Computed values

When a Zn atom (bonded to 4 O; 3.52 Å from the defect) at interstitial H (charge +1; as a hydroxyl; nearest metals In at 2.3 Å, Zn at 2.5 Å, In at 2.6 Å, In at 2.6 Å and In at 2.9 Å) in amorphous In-Zn mixed oxide with a molar In-to-Zn ratio of 1:1 is calculated with DFT-r2SCAN (remark: not checked against measurements; a learned potential made the glass; without the cell's charged background, about 0.2 eV higher per unit of positive charge; with the core hole its sign may differ), the initial-state contribution to the Zn 1s binding energy shift from the average over Zn atoms in the defect-free film is 0.00 eV and the initial-state Zn 1s core-level binding energy shift relative to the same atom in the defect-free structure is -0.01 eV.
We ran PBE0-D3(BJ)//ωB97X-D3(BJ) on the gas-phase dissociative electron attachment e⁻ + Pd(PMe3) → Pd⁻ + PMe3 (remark: not checked against measurements) and found that its Eth (thermochemical, 0 K) is 1.53 eV.
When an ordered monolayer of the carboxylic acid C7H5F9O2 (R-COOH → RCOO* + H*, R = 1H,1H,2H,2H-perfluorohexyl, H* on a surface anion) on bare (111)-oriented Cu2O surface (molecular coverage 2.15 nm⁻², 2 per periodic cell) is calculated with rev-vdW-DF2 (remark: not checked against measurements; a non-stoichiometric surface may be more stable; protons moved, so the layer isn't quite the equation's product; includes a rearrangement of the surface), the average reaction energy per adsorbate (uncoated surface and gas as reference, negative = favourable) is -1.95 eV and the reaction energy per unit area relative to the uncoated surface and gas-phase molecules (negative = favorable) is -4.2 eV/nm².
We ran ωB97M-V//ωB97X-D3(BJ) on the gas-phase dissociative electron attachment e⁻ + WH2 → WH⁻ + H (remark: not checked against measurements) and found that its Eth (thermochemical, 0 K) is 1.92 eV.
When the reaction O-H* + Hf(NMe2)4 → O-Hf(NMe2)3* + HNMe2 (first ligand exchange) on monoclinic HfO2(-111) with hydroxyl coverages of 2.3 OH/nm² (terminal) and 2.3 OH/nm² (bridging) (surface supercell of 1.31 nm²) is calculated with ωB97M-V//r2SCAN+rVV10 (remark: r2SCAN+rVV10 missed its lab check on barriers; includes a rearrangement after desorption), the energetic span δE, max(Ej − Ei) with state j after state i, desorption included is 0.12 eV.
When the reaction Ru(dmbd)(CO)3 → Ru(dmbd)(CO)2* + CO (Ru(dmbd)(CO)3 = tricarbonyl(2,3-dimethylbutadiene)ruthenium) at a full inhibitor layer of trimethoxy(propyl)silane (bound by Si(nPr)(OMe)3 + H* → SiC5H13O2* + CH4O; 2.8 per nm²) on a-SiO2 (4.1 OH/nm²) (in-plane cell area 1.45 nm², pressure of the gas 10 Pa) is calculated with transition-state theory on r2SCAN+rVV10 (remark: not checked against measurements; from a constrained structure, not a true saddle; one patch of a glass that a learned potential made; the final products' energy is unknown; the slab has a lower form; with estimated vibrations), the log10 of net reaction events per site per second at 150 °C, disregarding competing reactions is -55.2, the log10 of net reaction events per site per second at 250 °C, disregarding competing reactions is -45.4 and the log10 of net reaction events per site per second at 350 °C, disregarding competing reactions is -38.6.
When the gas-phase reaction ZrCl3(hmds) → ZrCl3 + hmds (hmds: bis(trimethylsilyl)amido) is calculated with PBE0-D3(BJ), the initial-state Zr-N bond length for the ligand that is lost is 1.989 angstrom, the total Wiberg-Mayer bond order to the leaving ligand is 1.11, the k_rel (relaxed force constant) of the bond undergoing dissociation is 309 N/m, the Bader fragment charge of the leaving ligand before dissociation is -0.48 e and the ΔE_elec for dissociation into unrelaxed fragments is 499 kJ/mol.
We ran RPBE on the Si vacancy on the Lu-terminated (010) surface of CrB-type LuSi (bulk-truncated surface, most stable termination) (remark: the same calculation in r2SCAN missed its lab check on pure metals' adatoms; uses lower magnetic states in which it wasn't relaxed; this ideal face wouldn't be stable in equilibrium) and found that its migration barrier parallel to [001] is 2.42 eV, its diffusion activation energy Q = E_f + Em along [001], stoichiometric crystal at 300 °C is 3.86 eV, its migration barrier perpendicular to [001] is 2.60 eV and its Q⊥ (E_f + Em) for diffusion perpendicular to [001], stoichiometric crystal at 300 °C is 4.04 eV.
We ran B3LYP-D4/C-PCM with 12 explicit outer waters on the aqueous [B(C2O4)(OH)2]⁻ ion (tetrahedral, singlet, ligand bound by 2 carboxyl O; ligand, in any protonation state: oxalate) and found that its mean coordination bond length ⟨B–O(carboxyl)⟩ is 1.542 angstrom, its mean B–O(hydroxo) distance is 1.423 angstrom, its count of donated hydrogen bonds to outer-sphere water is 2 and its number of HOH···solute hydrogen bonds from the outer waters is 5.
We ran r2SCAN on r2SCAN+rVV10 geometries on reacted SiH3(NMe2) (split into C2H8NSi (on Mo and O) and H (on Mo)) on 0.5 ML O(3-fold hollow)/Mo(110)-(2×1) (θ = 0.89 nm⁻²) (remark: other products may be lower) and found that its work function Φ of the adsorbate/substrate system is 4.01 eV.
When a single W adatom on monolayer h-BN is calculated with rev-vdW-DF2 (remark: the same calculation in r2SCAN+rVV10 missed its lab check on metal adatoms), the adatom adsorption energy, E_ads = E(slab+atom) − E(slab) − E(atom) is -0.353 eV.
When the reaction Y* + 3 F* + CH4(g) → Y vacancy + YF2(CH3)(g) + HF(g) at a top Y atom (originally bonded to 8 F) on (010)-oriented YF3 surface (cell area 1.66 nm²) is calculated with r2SCAN+rVV10 (remark: this method missed its lab check on which materials etch), the overall reaction energy, normalised to the number of atoms removed is 9.30 eV.
When a surface Ti atom (bonded to 5 N, and to F of the adsorbate; 0.1 Å below the adsorbate-free surface's top heavy atom; one of 4 alike) beside intact adsorbed HfF4 on TiN(100) (clean surface) (θ = 0.86 nm⁻²) is calculated with PBEsol ΔSCF on r2SCAN+rVV10 geometries (remark: its lab check passed, but had no case like this), the Ti 2p3/2 binding energy shift relative to the substrate peak is 0.05 eV.
When CaSi (No. 63) (exactly stoichiometric) is calculated with RPBE + transition-state theory with r2SCAN vibrations (remark: the same calculation in r2SCAN missed its lab check on diffusion in compounds; a lower path may exist), the -d ln D/d(1/kBT) at 300 °C, D being the net-transport (not tracer) diffusivity of Si along b is 2.85 eV, the log10 of the mass-transport (non-tracer) diffusion coefficient of Si along the b axis in cm²/s at 100 °C is -38.0, the log10 of the mass-transport (non-tracer) diffusion coefficient of Si along the b axis in cm²/s at 300 °C is -24.6 and the log10 of the mass-transport (non-tracer) diffusion coefficient of Si along the b axis in cm²/s at 400 °C is -20.8.
When Ga2Y (No. 191) (r²SCAN geometry) is calculated with LAK + Boltzmann transport with a constant mean free path (remark: the same calculation in r2SCAN missed its lab check; the lattice has imaginary phonons at 295 K in one or more functionals), the low-field Hall coefficient R0 for H ∥ a at T = 295 K is 0.644 ×10⁻¹⁰ m³/C, the ordinary weak-field Hall coefficient at 295 K with the field along the c axis (negative for electron-like carriers) is 1.63 ×10⁻¹⁰ m³/C and the orientationally averaged weak-field ordinary Hall coefficient at 295 K is 0.971 ×10⁻¹⁰ m³/C.
When the precursor complex in the gas-phase ligand metathesis of PtCl2(CO)2 with SiH3N(CH3)2 yielding Pt(N(CH3)2)Cl(CO)2 and SiH3Cl (spin-zero state) is calculated with ωB97X-D3(BJ), the separation of the silicon and chlorine atoms between which the reaction forms a bond is 4.43 angstrom and the silicon-chlorine bond order from Mayer analysis for the bond that the reaction forms is 0.00.
We ran DFT (LDA) on rs-MgO (16-f.u. supercell, 2 Mg replaced with Be) (one quasi-random cell, (001) film at 0% biaxial strain, space group Cm, pseudocubic axes a ≤ b) (remark: the same calculation in PBEsol on the r2SCAN+rVV10 structure missed its lab check) and found that its high-frequency dielectric constant along a is 3.14, its ε∞ (E ∥ b) is 3.16 and its optical permittivity ε∞ along c is 3.14.
When Ba replacing Ga (Ba_Ga) in monoclinic Ga2O3 (Wyckoff letter i, multiplicity 4, bonded to 4 O, mean bond length 1.85 Å) is calculated with r2SCAN with HSE06 band edges (remark: a further charge may be stable; this method missed its lab check), the most positive stable charge state is 2 e and the lowest thermodynamically stable charge state is -1 e.
When Pt(CH3)(CO)* on Si-terminated PtSi(011) (setting with b < a < c) is calculated with RPBE//rev-vdW-DF2 (remark: the same calculation in rev-vdW-DF2 missed its lab check; a pose with a barely broken bond is lower; some starts fell apart, so it may be short-lived), the formation energy w.r.t. Pt(s) + CH4(g) + H2O(g) + H2(g) is 2.11 eV.
We ran DFT-r2SCAN on a freestanding 2.95-nm-thick (110)-oriented thin film of AlRu (No. 221) (thickness: 14 atomic layers, top-side adsorbate: ordered N at 7.9 atoms/nm², temperature: 300 K, transport direction: [001], partitioning: atomic-sphere projection) (remark: magnetic here, unlike the bulk, perhaps spuriously; functionals differ widely on its moments) and found that its ballistic conductance projected onto the N adsorbate, normalized to the total is 2.2 %, its G_layer/G_total (ballistic, layer 1 from the top, Al/Ru) is 5.9 %, its G_layer/G_total (ballistic, layer 2 from the top, Al/Ru) is 4.3 %, its G_layer/G_total (ballistic, layer 3 from the top, Al/Ru) is 5.6 %, its G_layer/G_total (ballistic, layer 4 from the top, Al/Ru) is 7.9 % and its G_layer/G_total (ballistic, layer 5 from the top, Al/Ru) is 7.8 %.
We ran optB88-vdW//rev-vdW-DF2 on HCO/Rh(211) (remark: the same calculation in rev-vdW-DF2 missed its lab check) and found that its energy of formation from CH4(g), H2O(g) and H2(g) is 1.05 eV.
When the gas-phase reaction Ge(Me-amd)2 + H2O → Ge(OH)(Me-amd) + HMe-amd (Me-amd: N,N'-dimethylacetamidinato) is calculated with transition-state theory on ωB97M-V//PBE0-D3(BJ) (remark: not checked against measurements; the barrier from the reactants' complex may be much higher), the log10 of the effective first-order rate constant in s⁻¹ for 100 Pa of coreactant at 200 °C is -3.2, the log10 of the effective first-order rate constant in s⁻¹ for 100 Pa of coreactant at 300 °C is -2.3 and the log10 of the effective first-order rate constant in s⁻¹ for 100 Pa of coreactant at 400 °C is -1.6.
We ran r2SCAN+rVV10 on anatase TiO2 with 2 In for Ti and 2 Sb for Ti in 8 formula units (lowest arrangement found, stress-free, space group P2221) (remark: not checked against measurements) and found that its average length of the bonds to indium is 2.129 angstrom, its effective number of neighbours coordinating indium is 6, its average length of the bonds to titanium is 1.951 angstrom, its effective number of neighbours coordinating titanium is 5.8, its average length of the bonds to antimony is 1.983 angstrom and its effective number of neighbours coordinating antimony is 6.
We ran transition-state theory on HSE06-D3(BJ)//r2SCAN+rVV10 on the etch step *AlF + *NH + HF(g) + HF(g) → *AlF-F + *NH-H + HF(g) (HF splitting its H-F bond over AlF and NH, with a second HF as the proton's relay) on AlN(10-10) surface passivated with one fluorine atom on every top-layer aluminum and one hydrogen atom on every top-layer nitrogen (in-plane cell area of 0.93 nm²) (remark: not checked against measurements; the products lie above the transition state) and found that its base-10 logarithm of the first-order rate constant in s⁻¹ for reaction of the adsorbed reactant at 25 °C is -24.9, its base-10 logarithm of the first-order rate constant in s⁻¹ for reaction of the adsorbed reactant at 250 °C is -9.6 and its base-10 logarithm of the first-order rate constant in s⁻¹ for reaction of the adsorbed reactant at 600 °C is -1.4.